{"compound": "AgHgSeBr", "space_group": "Pmma", "method": "r2SCAN+rVV10", "mass per unit volume [g/cm^3]": 7.08, "decomposition energy (negative if stable) [meV per atom]": 12, "atomization energy per atom [eV atom⁻¹]": 2.37}
{"compound": "ThCr2Si2-type SmCo2P2", "method": "r²SCAN", "mass per unit volume [g/cm^3]": 7.69, "decomposition energy (negative if stable) [meV per atom]": -16, "density of states at the Fermi level [per eV per atom]": 0.32}
{"compound": "monoclinic Lu3Cu4Sn4", "space_group": "C2/m", "method": "r²SCAN", "mass per unit volume [g/cm^3]": 9.57, "decomposition energy (negative if stable) [meV per atom]": 28, "atomization energy per atom [eV atom⁻¹]": 4.23, "density of states at the Fermi level [per eV per atom]": 0.22}
{"compound": "AlB", "space_group": "Cmcm", "method": "r²SCAN", "mass per unit volume [g/cm^3]": 3.17, "decomposition energy (negative if stable) [meV per atom]": 188, "atomization energy per atom [eV atom⁻¹]": 4.75, "density of states at the Fermi level [per eV per atom]": 0.28}
{"compound": "PdAgH", "space_group": "P4/mmm", "method": "r²SCAN", "mass per unit volume [g/cm^3]": 10.30, "atomization energy per atom [eV atom⁻¹]": 3.18, "density of states at the Fermi level [per eV per atom]": 0.15}
{"compound": "orthorhombic LaNiGa2", "space_group": "Cmcm", "method": "r²SCAN", "mass per unit volume [g/cm^3]": 7.09, "decomposition energy (negative if stable) [meV per atom]": 8, "atomization energy per atom [eV atom⁻¹]": 4.23, "density of states at the Fermi level [per eV per atom]": 0.76}
{"compound": "orthorhombic ZrSn2", "space_group": "Fddd", "method": "r²SCAN", "mass per unit volume [g/cm^3]": 7.98, "decomposition energy (negative if stable) [meV per atom]": -45, "atomization energy per atom [eV atom⁻¹]": 4.51, "density of states at the Fermi level [per eV per atom]": 0.34}
{"compound": "K2LiYH6", "space_group": "Fm-3m", "method": "r²SCAN", "mass per unit volume [g/cm^3]": 1.92, "atomization energy per atom [eV atom⁻¹]": 2.51}
{"compound": "tetragonal Cs2LaGaO4", "space_group": "I-4", "method": "r²SCAN", "mass per unit volume [g/cm^3]": 5.13, "decomposition energy (negative if stable) [meV per atom]": 56, "atomization energy per atom [eV atom⁻¹]": 4.78}
{"compound": "orthorhombic Cs2Li3InS4", "space_group": "Ibam", "method": "r²SCAN", "mass per unit volume [g/cm^3]": 3.50, "decomposition energy (negative if stable) [meV per atom]": -38, "atomization energy per atom [eV atom⁻¹]": 3.44}
{"compound": "trigonal NaTa3N4", "space_group": "P-3m1", "method": "PBE", "mass per unit volume [g/cm^3]": 11.34, "decomposition energy (negative if stable) [meV per atom]": 131, "atomization energy per atom [eV atom⁻¹]": 6.71, "density of states at the Fermi level [per eV per atom]": 0.05}
{"compound": "rhombohedral LiSbTeO6", "space_group": "R3", "method": "r2SCAN+rVV10", "mass per unit volume [g/cm^3]": 5.99, "decomposition energy (negative if stable) [meV per atom]": 13, "atomization energy per atom [eV atom⁻¹]": 4.17}
{"compound": "monoclinic CaHPO4 (dibasic calcium phosphate)", "space_group": "Cc", "lab value": "CaHPO4 (P-1): density 2.9 g/cm³", "method": "r²SCAN", "mass per unit volume [g/cm^3]": 2.98, "decomposition energy (negative if stable) [meV per atom]": 22, "atomization energy per atom [eV atom⁻¹]": 5.31}
{"compound": "rhombohedral Tl2BaCr2O8", "space_group": "R-3m", "method": "r²SCAN", "mass per unit volume [g/cm^3]": 6.08, "decomposition energy (negative if stable) [meV per atom]": -6, "atomization energy per atom [eV atom⁻¹]": 4.79}
{"compound": "NbAsS2", "space_group": "R-3m", "method": "r²SCAN", "mass per unit volume [g/cm^3]": 4.39, "atomization energy per atom [eV atom⁻¹]": 4.70, "density of states at the Fermi level [per eV per atom]": 0.27}
{"compound": "tetragonal ThPS", "space_group": "P4/nmm", "method": "r²SCAN", "mass per unit volume [g/cm^3]": 7.55, "decomposition energy (negative if stable) [meV per atom]": 24, "atomization energy per atom [eV atom⁻¹]": 5.86, "density of states at the Fermi level [per eV per atom]": 0.31}
{"compound": "monoclinic ZrAs2O7 (zirconium pyroarsenate)", "space_group": "C2/c", "method": "r²SCAN", "mass per unit volume [g/cm^3]": 3.50, "decomposition energy (negative if stable) [meV per atom]": 11, "atomization energy per atom [eV atom⁻¹]": 5.17}
{"compound": "orthorhombic La2C2Te", "space_group": "Cmcm", "method": "r2SCAN+rVV10", "mass per unit volume [g/cm^3]": 6.06, "decomposition energy (negative if stable) [meV per atom]": 5, "atomization energy per atom [eV atom⁻¹]": 6.28, "density of states at the Fermi level [per eV per atom]": 0.38}
{"compound": "tetragonal CsSc4Ru2Te2", "space_group": "P4/mmm", "method": "PBE", "mass per unit volume [g/cm^3]": 5.16, "atomization energy per atom [eV atom⁻¹]": 4.83, "density of states at the Fermi level [per eV per atom]": 0.39}
{"compound": "hexagonal MoB2P4", "space_group": "P63/mmc", "method": "r²SCAN", "mass per unit volume [g/cm^3]": 4.21, "atomization energy per atom [eV atom⁻¹]": 4.96}
{"compound": "ThPd3", "space_group": "Pm-3m", "method": "r²SCAN", "mass per unit volume [g/cm^3]": 12.38, "decomposition energy (negative if stable) [meV per atom]": 42, "atomization energy per atom [eV atom⁻¹]": 5.47, "density of states at the Fermi level [per eV per atom]": 0.38}
{"compound": "tetragonal Be3Te2I2", "space_group": "I-42d", "method": "r2SCAN+rVV10", "mass per unit volume [g/cm^3]": 4.92, "decomposition energy (negative if stable) [meV per atom]": 12, "atomization energy per atom [eV atom⁻¹]": 3.33}
{"compound": "hexagonal IrSi (iridium monosilicide)", "space_group": "P63/mmc", "lab value": "IrSi (Pnma): density 13.065 g/cm³ (X-ray)", "method": "PBE", "mass per unit volume [g/cm^3]": 12.00, "decomposition energy (negative if stable) [meV per atom]": 150, "atomization energy per atom [eV atom⁻¹]": 6.48, "density of states at the Fermi level [per eV per atom]": 0.36}
{"compound": "wurtzite BP", "space_group": "P63mc", "lab value": "BP (zincblende, F-43m): density 2.94 g/cm³, cohesive energy 5.2 eV per atom", "method": "r2SCAN+rVV10", "mass per unit volume [g/cm^3]": 2.98, "decomposition energy (negative if stable) [meV per atom]": 14, "atomization energy per atom [eV atom⁻¹]": 5.41}